Simulation summary

r2SCAN gives tetragonal Y5Cu4Au (P4/mmm) an ε″ (interband, 3 eV) of 6.2 and an ε″ (interband, 5 eV) of 8.4. r2SCAN+rVV10 shifted to the HSE06 gap gives TeSe2 (R-3m) a RI (long-wavelength limit) of 4.88, an ε_∞ of 23.9, a n(589 nm) of 5.37, a birefringence in the long-wavelength limit of 0.459, a Δn at 589 nm of 0.402 and a threshold energy for direct absorption of 1 per micrometer of 0.83 eV. r2SCAN predicts that tetragonal La2TiPt4Ga3 (P-4m2) has a ΔE_f of -1.05 eV atom⁻¹. r2SCAN gives tetragonal Sc5RhGa4 (P4/mmm) an intraband plasma frequency of 3.32 eV, a Fermi-surface rms average of v_F of 4.03 ×10⁵ m/s, a ρ_0 × λ of 20.1 ×10⁻¹⁶ Ω m², an ω_p,min of 2.54 eV, a maximum plasma frequency of 3.64 eV and a resistivity × MFP along the best axis of 17.1 ×10⁻¹⁶ Ω m². r2SCAN predicts that monoclinic RuZn13 (C2/m) has a 4d-projected electron count per Ru site in the occupied bands of 8.2, a band center ε_4d − E_F of occupied Ru states of -2.44 eV, a 3d-projected electron count per Zn site in the occupied bands of 10 and a band center ε_3d − E_F of occupied Zn states of -7.81 eV. r2SCAN gives tetragonal K2MgV2O7 (P4_2/mnm) a bulk modulus B of 40 GPa. r2SCAN predicts that orthorhombic Cu5Zn3 (Cmmm) has a 3d-projected electron count per Cu site in the occupied bands of 9.8, a band center ε_3d − E_F of occupied Cu states of -3.30 eV, a 3d-projected electron count per Zn site in the occupied bands of 10 and a band center ε_3d − E_F of occupied Zn states of -7.79 eV. r2SCAN+rVV10 predicts that triclinic C11H10Cl2N2NiO (P-1) has an absolute value of the nuclear quadrupole coupling constant of oxygen of 8.25 MHz and a frequency of the uppermost O NQR line of 2.47 MHz. r2SCAN predicts that tetragonal LaPd4P2 (P4_2/mnm) has a width of the hyperbolic region of 0.00 eV and an average interband ε₂ between 800 and 2500 nm of 30. r2SCAN predicts that tetragonal Ba4Zn3In (I4/mmm) has a mean atoms-in-molecules (AIM) basin volume for Ba of 31.5 Å3, a mean atoms-in-molecules (AIM) basin volume for Zn of 37.0 Å3 and a mean atoms-in-molecules (AIM) basin volume for In of 45.6 Å3. r2SCAN predicts that orthorhombic Ta14NbAl (Cmmm) has a shear modulus of 58.4 GPa, a Young's modulus E of 159 GPa, a Poisson's ratio (μ) of 0.36, a calculated density of 15.4 g/cm3, a hydrostatic bulk modulus of 195 GPa and a Ranganathan–Ostoja-Starzewski anisotropy index of 0.28. r2SCAN predicts that trigonal Y2RhPt3In2 (P3m1) has a ΔE_f of -0.98 eV atom⁻¹. r2SCAN+U predicts that tetragonal NaPuF4 (P4/mmm) has a 6d-projected electron count per Pu site in the occupied bands of 0.9, a VBM-referenced center of mass of the occupied Pu 6d partial DOS of -6.16 eV, a 5f-projected electron count per Pu site in the occupied bands of 5.2, a VBM-referenced center of mass of the occupied Pu 5f partial DOS of -0.58 eV, a 2p-projected electron count per F site in the occupied bands of 5.6 and a VBM-referenced center of mass of the occupied F 2p partial DOS of -5.38 eV. r2SCAN+SOC predicts that monoclinic C15H12O4 (P2_1) has a SOC-induced valence-band spin splitting of 0.00 meV and a conduction-band spin splitting of 0.00 meV. r2SCAN gives orthorhombic YZn4 (Cmcm) a theoretical energy gap of 0.00 eV. r2SCAN predicts that monoclinic ScCo2Si3 (C2/m) has a Fermi-level DOS projected onto Sc 3d orbitals (per eV per Sc atom) of 0.37, a Fermi-level DOS projected onto Co 3d orbitals (per eV per Co atom) of 0.36 and a Fermi-level DOS projected onto Si 3p orbitals (per eV per Si atom) of 0.12.